Computed values

β-phase Ga2O3 (C2/m) doped on Ga sites to Si/(Si + Ga) = 1.67 at.% (6.3×10²⁰ Si atoms/cm³), periodic array of neutral dopants, site beside 4 O, at the undoped r2SCAN lattice, no spin-orbit coupling
functional: LAK on r²SCAN geometries
remark: not checked against measurements
theoretical band gap of the undoped host: 3.245 eV

aluminum-doped 4H-SiC (P6_3mc) containing 1.3×10²¹ cm⁻³ of substitutional Al_Si (2.78% of that sublattice), periodic array of neutral dopants, site beside 4 C (hexagonal), at the undoped r2SCAN lattice, site symmetry 3m, no spin-orbit coupling
functional: HSE06 on r²SCAN geometries
remark: not checked against measurements
theoretical band gap of the undoped host: 3.137 eV

R3m InGaZnO4 with 25% of the Zn atoms replaced by Lu (3.1×10²¹ cm⁻³), crystal with Ga and Zn in separate layers, periodic array of neutral dopants, at the undoped r2SCAN lattice, no spin-orbit coupling
functional: LAK on r²SCAN geometries
remark: not checked against measurements
theoretical band gap of the undoped host: 1.981 eV

In2O3 (Ia-3) doped on In sites at an atomic ratio Sc/(Sc + In) = 6.25% (1.9×10²¹ cm⁻³), periodic array of neutral dopants, site beside 6 O, at the undoped r2SCAN lattice, site symmetry 2, no spin-orbit coupling
functional: r²SCAN
remark: not checked against measurements
theoretical band gap of the undoped host: 1.647 eV

In2O3 (Ia-3) doped on In sites at an atomic ratio Ga/(Ga + In) = 6.25% (1.9×10²¹ cm⁻³), periodic array of neutral dopants, site beside 6 O, at the undoped r2SCAN lattice, site symmetry -3, no spin-orbit coupling
functional: HSE06 on r²SCAN geometries
remark: not checked against measurements
theoretical band gap of the undoped host: 2.587 eV

Ga-doped 3C-SiC (F-43m) with 3.7% of the Si sites substituted (1.8×10²¹ cm⁻³), periodic array of neutral dopants, at the undoped r2SCAN lattice, no spin-orbit coupling
functional: TASK on r²SCAN geometries
remark: not checked against measurements
theoretical band gap of the undoped host: 1.990 eV

SiGe (F-43m) with C on 6.25% of the Si sites (1.5×10²¹ cm⁻³), ordered alloy, periodic array of neutral dopants, at the undoped r2SCAN lattice, no spin-orbit coupling
functional: r²SCAN
remark: not checked against measurements
theoretical band gap of the undoped host: 0.774 eV

Ge-doped β-Ga2O3 (C2/m, 8.33% of Ga sites substituted, 3.2×10²¹ cm⁻³), periodic array of neutral dopants, site beside 4 O, at the undoped r2SCAN lattice, site symmetry m, no spin-orbit coupling
functional: r²SCAN
remark: not checked against measurements
theoretical band gap of the undoped host: 2.965 eV

Al-doped 3C-SiC (F-43m) with 6.25% of the Si sites substituted (3.0×10²¹ cm⁻³), periodic array of neutral dopants, at the undoped r2SCAN lattice, no spin-orbit coupling
functional: r²SCAN
remark: not checked against measurements
theoretical band gap of the undoped host: 1.720 eV

zinc-blende SiC (3C, F-43m) containing 4.5×10²⁰ Sb atoms/cm³ in place of 0.926% of the C atoms, periodic array of neutral dopants, at the undoped r2SCAN lattice, no spin-orbit coupling
functional: LAK on r²SCAN geometries
remark: not checked against measurements
theoretical band gap of the undoped host: 2.135 eV

F-43m InP with [Se_P] = 1.2×10²¹ cm⁻³ (6.25% of P sites), periodic array of neutral dopants, at the undoped r2SCAN+rVV10 lattice, no spin-orbit coupling
functional: r²SCAN
remark: not checked against measurements
theoretical band gap of the undoped host: 1.076 eV

Ia-3 phase of In2O3 with lanthanum incorporated at 3.12% of its indium sites (9.5×10²⁰ dopants per cm³), periodic array of neutral dopants, site beside 6 O, at the undoped r2SCAN lattice, site symmetry 2, no spin-orbit coupling
functional: LAK on r²SCAN geometries
remark: not checked against measurements
theoretical band gap of the undoped host: 1.913 eV

F-43m SiGe with [Bi_Ge] = 1.5×10²¹ cm⁻³ (6.25% of Ge sites), ordered alloy, periodic array of neutral dopants, at the undoped r2SCAN lattice, no spin-orbit coupling
functional: LAK on r²SCAN geometries
remark: not checked against measurements
theoretical band gap of the undoped host: 1.112 eV

Ia-3 phase of In2O3 with titanium incorporated at 3.12% of its indium sites (9.5×10²⁰ dopants per cm³), periodic array of neutral dopants, site beside 6 O, at the undoped r2SCAN lattice, site symmetry 2, no spin-orbit coupling
functional: r²SCAN
remark: not checked against measurements
theoretical band gap of the undoped host: 1.647 eV

P63mc GaN containing 1.2×10²¹ cm⁻³ of Zn_Ga substitutional defects (2.78% of Ga sites), periodic array of neutral dopants, at the undoped r2SCAN lattice, no spin-orbit coupling
functional: HSE06 on r²SCAN geometries
remark: not checked against measurements
theoretical band gap of the undoped host: 3.199 eV

3C-SiC (F-43m) with Ge on 3.12% of the C sites (1.5×10²¹ cm⁻³), periodic array of neutral dopants, at the undoped r2SCAN lattice, no spin-orbit coupling
functional: TASK on r²SCAN geometries
remark: not checked against measurements
theoretical band gap of the undoped host: 1.990 eV
theoretical gap between the doped cell's filled and empty bands (at the sampled k-points): 1.223 eV

SnO2 (P42/mnm) with Br on 2.08% of the O sites (1.1×10²¹ cm⁻³), periodic array of neutral dopants, at the undoped r2SCAN lattice, site symmetry m, no spin-orbit coupling
functional: HSE06 on r²SCAN geometries
remark: not checked against measurements
theoretical band gap of the undoped host: 2.828 eV

P-doped Si3Ge (P-4m2, 2.08% of Ge sites substituted, 2.5×10²⁰ cm⁻³), ordered alloy, periodic array of neutral dopants, at the undoped r2SCAN lattice, no spin-orbit coupling
functional: TASK on r²SCAN geometries
remark: not checked against measurements
theoretical band gap of the undoped host: 0.756 eV

Ti-doped β-Ga2O3 (C2/m, 8.33% of Ga sites substituted, 3.2×10²¹ cm⁻³), periodic array of neutral dopants, site beside 6 O, at the undoped r2SCAN lattice, no spin-orbit coupling
functional: TASK on r²SCAN geometries
remark: not checked against measurements
theoretical band gap of the undoped host: 4.060 eV

Si-site-doped SiGe (F-43m) with 8.7×10²⁰ N atoms per cm³ (3.7% of that sublattice), ordered alloy, periodic array of neutral dopants, at the undoped r2SCAN lattice, no spin-orbit coupling
functional: HSE06 on r²SCAN geometries
remark: not checked against measurements
theoretical band gap of the undoped host: 1.100 eV
theoretical change in the band gap on doping (between the host-like band edges): 0.034 eV

MoSe2 (2H polytype, P63/mmc) containing 5.0×10²⁰ V atoms per cm³ on 3.12% of its Mo lattice sites, bulk layered crystal, periodic array of neutral dopants, at the undoped r2SCAN+rVV10 lattice, no spin-orbit coupling
functional: LAK on r²SCAN+rVV10 geometries
remark: not checked against measurements
theoretical band gap of the undoped host: 1.063 eV

R3m-structured InGaZnO4 with 4.9×10²⁰ Sn atoms per cubic centimeter in place of 4% of its In atoms, crystal with Ga and Zn in separate layers, periodic array of neutral dopants, at the undoped r2SCAN lattice, no spin-orbit coupling
functional: TASK on r²SCAN geometries
remark: not checked against measurements
theoretical band gap of the undoped host: 2.669 eV

F-43m GaAs with [S_As] = 1.4×10²¹ cm⁻³ (6.25% of As sites), periodic array of neutral dopants, at the undoped r2SCAN lattice, no spin-orbit coupling
functional: LAK on r²SCAN geometries
remark: not checked against measurements
theoretical band gap of the undoped host: 1.404 eV

GaAs (F-43m) with O on 1.56% of the As sites (3.4×10²⁰ cm⁻³), periodic array of neutral dopants, at the undoped r2SCAN lattice, no spin-orbit coupling
functional: TASK on r²SCAN geometries
remark: not checked against measurements
theoretical band gap of the undoped host: 1.543 eV

Ge-site-doped SiGe (F-43m) with 7.3×10²⁰ C atoms per cm³ (3.12% of that sublattice), ordered alloy, periodic array of neutral dopants, at the undoped r2SCAN lattice, no spin-orbit coupling
functional: LAK on r²SCAN geometries
remark: not checked against measurements
theoretical band gap of the undoped host: 1.112 eV

2H-MoS2 (space group P63/mmc) doped with 2.3×10²¹ cm⁻³ tantalum occupying 12.5% of the molybdenum sites, bulk layered crystal, periodic array of neutral dopants, at the undoped r2SCAN+rVV10 lattice, no spin-orbit coupling
functional: TASK on r²SCAN+rVV10 geometries
remark: not checked against measurements; the band edge that is followed isn't the host's outermost in this method
theoretical band gap of the undoped host: 1.225 eV

SiGe (F-43m) with Bi on 3.7% of the Si sites (8.7×10²⁰ cm⁻³), ordered alloy, periodic array of neutral dopants, at the undoped r2SCAN lattice, no spin-orbit coupling
functional: TASK on r²SCAN geometries
remark: not checked against measurements
theoretical band gap of the undoped host: 1.105 eV

P-doped Ge (Fd-3m, 2.0×10²⁰ cm⁻³, 0.463 at.% substitutional P), periodic array of neutral dopants, at the undoped r2SCAN lattice, no spin-orbit coupling, conduction band edge taken at L
functional: TASK on r²SCAN geometries
remark: not checked against measurements; the band edge that is followed isn't the host's outermost in this method
theoretical band gap of the undoped host: 0.785 eV

SnO2 (tetragonal, P42/mnm) with 4.17% Si occupancy of the Sn site (1.1×10²¹ cm⁻³), periodic array of neutral dopants, at the undoped r2SCAN lattice, no spin-orbit coupling
functional: r²SCAN
remark: not checked against measurements
theoretical band gap of the undoped host: 1.787 eV
theoretical gap between the doped cell's filled and empty bands (at the sampled k-points): 1.591 eV

R3m-structured InGaZnO4 with 4.9×10²⁰ Hf atoms per cubic centimeter in place of 4% of its Ga atoms, crystal with Ga and Zn in separate layers, periodic array of neutral dopants, at the undoped r2SCAN lattice, no spin-orbit coupling
functional: TASK on r²SCAN geometries
remark: not checked against measurements
theoretical band gap of the undoped host: 2.669 eV

R3m-structured InGaZnO4 with 7.7×10²⁰ Tl atoms per cubic centimeter in place of 6.25% of its In atoms, crystal with Ga and Zn in separate layers, periodic array of neutral dopants, at the undoped r2SCAN lattice, no spin-orbit coupling
functional: r²SCAN
remark: not checked against measurements
theoretical band gap of the undoped host: 1.746 eV
theoretical gap between the doped cell's filled and empty bands (at the sampled k-points): 1.672 eV

2H-WSe2 (space group P63/mmc) doped with 2.0×10²¹ cm⁻³ nitrogen occupying 6.25% of the selenium sites, bulk layered crystal, periodic array of neutral dopants, at the undoped r2SCAN+rVV10 lattice, no spin-orbit coupling
functional: TASK on r²SCAN+rVV10 geometries
remark: not checked against measurements
theoretical band gap of the undoped host: 1.395 eV